## MgScZr2C (P4/mmm)
HISS results
electronic DOS in a window of about ±0.4 eV centered on the Fermi energy: 0.362 states/eV per atom